[TM] NbV₂S₆ (niobium vanadium sulfide) (space group #162) (remark: doubtful: it includes the strain energy of another functional's geometry): ΔH_mix relative to VS₂ (P-3m1) and NbS₂ (P-3m1) = 13.28 meV/atom
[HSE] intermetallic MgYAu₂ (10-10) surface (space group #194), 8.0 Å thick film: electron work function = 3.8 eV
[HSE] CaScB₄ (calcium scandium boride) (space group #191), (11-20) surface, 7.9 Å thick film (remark: doubtful: it includes the strain energy of another functional's geometry): surface energy γ = 2.3 J/m²
[GGA-PBEsol] Pt6AuCu5 (space group Immm): ΔHf = -0.1 eV/atom
[HISS] Zr₂TiN (zirconium titanium nitride) (space group #194): N(E) within ~0.2 eV of EF = 0.399 states/eV per atom
[HSE] intermetallic CaIrSn (10-10) surface (space group #189), 12.4 Å thick film: electron work function = 3.0 eV
[DFT-LDA] β-Ga2Se3 (space group Cc), Bi substituting for Se (site 2 of 3), 1 in 30: calculated largest spacing between adjacent energy levels near the Fermi level = 0.620 eV, calculated HOMO-LUMO gap = 0.000 eV; vs observed: undoped Ga2Se3 (β, Cc): band gap = 1.96 eV (300 K, indirect, electroabsorption)
[BEEF-vdW] In₆AlP₂As₅ (space group #8), neutral vacancy on the indium sublattice (site 4 of 6), pure-element reservoirs, 42-atom supercell (remark: doubtful: it includes the strain energy of another functional's geometry): ΔEf = 3.3 eV
[r2SCAN+rVV10] FeTeO₃F (space group #14), neutral copper interstitial defect, pure-element reservoirs, 48-atom supercell (remark: not the ground state; doubtful: it includes the strain energy of another functional's geometry): ΔEf = 1.1 eV
[PBEsol+D3] CuInAl4O8 (space group F-43m), neutral F interstitial, 28-atom cell: net magnetic moment of the simulation cell (spin only) = 1 μB, largest single-site spin moment (m_max) = 0.489 μB
[r2SCAN+D4] intermetallic Sr₃Zn₃Al (space group #2), neutral vacancy on the strontium sublattice (15-fold site), pure-element reservoirs, 28-atom supercell: ΔEf = 2.2 eV
[PET-OMAD-S (machine-learned potential)] Sr6RhGa2 (space group P-62m): C44 = 19.00 GPa, Poisson's ratio (Hill) = 0.300, isotropic aggregate VP = 3.043 km/s, vt (polycrystal) = 1.628 km/s, Debye temperature from elastic wave velocities = 169.3 K
[DFT-LDA] CrAlF6 (space group R-3), (11-20) surface, 9.9 Å film: largest single-site spin moment (m_max) = 2.936 μB
[r2SCAN+SOC] TaW₃S₅Se₃ (space group #6), substitutional molybdenum on the tungsten site (next to 2 S and 4 Se), sublattice concentration 1/6: N(E) within ~0.4 eV of EF = 0.211 states/eV per atom
[rVV10] TaWMoSe₆ (tantalum tungsten molybdenum selenide) (space group #8), atomically thin sheet, layer number N = 1: electron work function = 5.4 eV
[HSE12s] ZrO₂ (zirconium oxide) (space group #29): calculated largest spacing between adjacent energy levels near the Fermi level = 5.796 eV, calculated HOMO-LUMO gap = 5.796 eV; vs observed: ZrO2 (phase not stated): band gap = 5.8 eV (gate oxide)